Simulation summary

When the Cd_Ga defect (site 8 of 8) in ordered GaAs0.5Sb0.5 in Cm (site fraction 1/24) is calculated with PBEsol, the lattice parameter a is 13.87 Å, the b-axis lattice constant is 4.129 Å, the lattice constant c is 14.53 Å, the average bond length at the dopant site (4 nearest neighbors) is 2.666 Å and the volume change per atom is 0.226 %. When the As_P defect (next to 4 In) in In2AlN2P in Pm (site fraction 1/4) is calculated with r²SCAN, the lattice parameter a is 6.260 Å, the b-axis lattice constant is 3.569 Å, the lattice constant c is 8.940 Å, the average bond length at the dopant site (4 nearest neighbors) is 2.480 Å and the volume change per atom is 0.851 %.